Calculated properties

| Formula | Symmetry | Theory | Result |
|---|---|---|---|
| AlInN₂ | P-4m2, No. 115 | SOGGA11 | cell volume per atom 12.8 Å3/atom |
| MgAsSe₂Br | C2/m, No. 12 | PBEsol | conduction-band effective mass 0.28 mₑ |
| Ti4Ir3RhSb4 | P-43m | PBEsol | aggregate compressional wave velocity VP 5.086 km/s; isotropic aggregate VS 2.583 km/s; Debye temperature ΘD from the average sound velocity 323.7 K |
| Ru₂Pt | C2/c, No. 15 | HSE06 | enthalpy of formation 0.06 eV per atom |